formula, symmetry, system, theory, remark, result, measured
Br3Cl3CsKPt, R3m, -, r2SCAN, -, arithmetic mean of the Voigt and Reuss shear moduli 7.30 GPa; Hill-averaged Young's modulus 18.31 GPa; second-order elastic constant C11 22.87 GPa; second-order elastic constant C12 7.60 GPa; second-order elastic constant C13 6.30 GPa, -
fcc nickel, -, -, PET-OMat-S (machine-learned potential), -, arithmetic mean of the Voigt and Reuss shear moduli 93.11 GPa; Hill-averaged Young's modulus 242.8 GPa; second-order elastic constant C11 283.6 GPa; second-order elastic constant C12 168.2 GPa; second-order elastic constant C44 128.3 GPa; Poisson's ratio (Hill) 0.304, "shear modulus 80 GPa, Young's modulus 210 GPa (298 K), C11 251 GPa (cubic, single crystal, 298 K, adiabatic), C12 150.8 GPa (fcc, 0 K), C44 118.5 GPa (single crystal, 298 K, demagnetised), Poisson's ratio 0.312 (fcc)"
Cd2LiPt, Fm-3m, -, PET-OMAD-S (machine-learned potential), -, arithmetic mean of the Voigt and Reuss shear moduli 22.77 GPa; Hill-averaged Young's modulus 63.23 GPa; second-order elastic constant C11 100.7 GPa; second-order elastic constant C12 91.37 GPa; second-order elastic constant C44 55.58 GPa; Poisson's ratio (Hill) 0.388, -
InF3, Pm-3m, -, PET-MAD-S 1.6 (machine-learned potential), -, arithmetic mean of the Voigt and Reuss shear moduli 37.10 GPa; Hill-averaged Young's modulus 99.03 GPa; second-order elastic constant C11 245.4 GPa; second-order elastic constant C12 27.02 GPa; second-order elastic constant C44 14.31 GPa; Poisson's ratio (Hill) 0.335, -
LiFeO2 (lithium iron(III) oxide), C2/m, -, SevenNet-0 (machine-learned potential), doubtful: it relaxed to a cell whose proportions differ from the given one's by over 8%, arithmetic mean of the Voigt and Reuss shear moduli 53.00 GPa; Hill-averaged Young's modulus 134.3 GPa; highest Γ-point phonon frequency of the simulation cell 560.1 cm⁻¹; Poisson's ratio (Hill) 0.268; longitudinal wave velocity of the polycrystalline aggregate 6.337 km s⁻¹; polycrystalline shear wave velocity 3.570 km s⁻¹, -
1T-tin diselenide, -, -, PBE+D3(BJ), -, arithmetic mean of the Voigt and Reuss shear moduli 19.64 GPa; Hill-averaged Young's modulus 49.48 GPa; second-order elastic constant C11 102.8 GPa; second-order elastic constant C12 28.25 GPa; second-order elastic constant C13 17.79 GPa, -
S3Se2TeZn6, P3m1, -, PET-MAD-S 1.6 (machine-learned potential), -, arithmetic mean of the Voigt and Reuss shear moduli 29.98 GPa; Hill-averaged Young's modulus 77.85 GPa; second-order elastic constant C11 105.4 GPa; second-order elastic constant C12 46.30 GPa; second-order elastic constant C13 37.37 GPa; second-order elastic constant C33 126.3 GPa, -
AgCd3CoCu3, P4mm, -, PET-OMat-S (machine-learned potential), not the ground state, arithmetic mean of the Voigt and Reuss shear moduli 26.46 GPa; Hill-averaged Young's modulus 72.42 GPa; second-order elastic constant C11 116.6 GPa; second-order elastic constant C12 68.57 GPa; second-order elastic constant C13 87.30 GPa; second-order elastic constant C33 109.5 GPa, -
L12 Pd3Sn, -, -, MACE-MPA-0 (machine-learned potential), -, arithmetic mean of the Voigt and Reuss shear moduli 56.51 GPa; Hill-averaged Young's modulus 150.3 GPa; second-order elastic constant C11 204.0 GPa; second-order elastic constant C12 119.6 GPa; second-order elastic constant C44 68.72 GPa; Poisson's ratio (Hill) 0.330, -
Bi2Br2MnV, Pm, -, SevenNet-0 (machine-learned potential), not the ground state, arithmetic mean of the Voigt and Reuss shear moduli 11.10 GPa; Hill-averaged Young's modulus 29.70 GPa, -
S5SeSn6, P-3m1, -, PBEsol, -, arithmetic mean of the Voigt and Reuss shear moduli 32.89 GPa; Hill-averaged Young's modulus 83.58 GPa; second-order elastic constant C11 103.2 GPa; second-order elastic constant C12 31.50 GPa; second-order elastic constant C13 47.84 GPa; second-order elastic constant C33 85.92 GPa, -
AsBr3Ca3, Pm-3m, constrained to the Ca3AsCl3 lattice, PET-MAD-S 1.6 (machine-learned potential), -, arithmetic mean of the Voigt and Reuss shear moduli 30.87 GPa; Hill-averaged Young's modulus 77.25 GPa; second-order elastic constant C11 127.2 GPa; second-order elastic constant C12 13.96 GPa; second-order elastic constant C44 20.07 GPa; Poisson's ratio (Hill) 0.251, -